Simulation summary

crystal	symmetry	system	functional	remark	result	measured
trigonal ordered CdS0.5Se0.5	P3m1	+2.4% biaxial strain in the (10-10) plane, other dimensions held	GGA-PBE	-	hole mass (harmonic mean over directions) 0.269 m_e; energy relative to the unstrained cell 9.254 meV/atom; mean in-plane stress, positive in tension 2.374 GPa	-
zircon-type CaCrO4	-	+1.5% biaxial strain in the (001) plane, other dimensions held	GGA-PBE	doubtful	hole mass (harmonic mean over directions) 5.332 m_e	-
BiIn3O6	R3	+2% biaxial strain in the (0001) plane, other dimensions held	LDA	-	hole mass (harmonic mean over directions) 2.420 m_e; energy relative to the unstrained cell 13.09 meV/atom; mean in-plane stress, positive in tension 7.536 GPa	-
orthorhombic HgZnPI	Pmm2	-2% biaxial strain in the (001) plane	LDA	-	hole mass (harmonic mean over directions) 0.314 m_e; energy relative to the unstrained cell 5.357 meV/atom; mean in-plane stress, positive in tension -1.610 GPa	-
MgCd4ZnTe6	Cm	-	LDA	-	hole mass (harmonic mean over directions) 0.171 m_e	-
monoclinic ordered Sc0.8In0.2N	C2/m	-	GGA-PBE	-	hole mass (harmonic mean over directions) 0.499 m_e	-
monoclinic NaCrSe2	C2/m	-	GGA-PBE	not the ground state	hole mass (harmonic mean over directions) 0.491 m_e; largest spin moment on one atom 2.899 μB	NaCrSe2 (R-3m): ordered moment = 2.36 μB (for Cr, powder neutron diffraction)
tetragonal Ag3Cu3N2	P-4m2	-	PBEsol+D3	-	hole mass (harmonic mean over directions) 0.249 m_e	-
cubic Rb2NaInF6	Fm-3m	-	rSCAN	doubtful	hole mass (harmonic mean over directions) 3.234 m_e	-
orthorhombic Ga2Al2AsP3	Fmm2	+2% uniaxial strain along [010], other dimensions held	PBE+D4	-	hole mass (harmonic mean over directions) 0.248 m_e; energy relative to the unstrained cell 3.795 meV/atom; uniaxial stress, positive in tension 2.984 GPa	-
tetragonal Pb2ZnF6	I4/mmm	-	LDA	-	hole mass (harmonic mean over directions) 1.108 m_e; shear modulus (Hill average) 27.99 GPa; Young's modulus (Hill average) 76.23 GPa; elastic constant C11 176.9 GPa; elastic constant C12 56.30 GPa	-
PbAl2ZrO6	P4/mmm	-	GGA-PBE	doubtful	hole mass (harmonic mean over directions) 0.470 m_e	-
rhombohedral SrFe2TiO6	R3	-	PBE+U	doubtful	hole mass (harmonic mean over directions) 1.842 m_e	-
monoclinic Hg2ZnTe3	C2	-	PW91	doubtful: the gap is so narrow that the bands may be inverted	hole mass (harmonic mean over directions) 0.431 m_e	-
tetragonal ordered Sc0.6In0.4N	I4/mmm	+1.5% biaxial strain in the (110) plane	GGA-PBEsol	doubtful: the gap is so narrow that the bands may be inverted	hole mass (harmonic mean over directions) 0.387 m_e	-
rhombohedral ordered W0.5Mo0.5S2	R3m	+3% uniaxial strain along [1-100]	GFN1-xTB (tight binding)	-	hole mass (harmonic mean over directions) 0.624 m_e; energy relative to the unstrained cell 7.463 meV/atom; uniaxial stress, positive in tension 4.553 GPa	-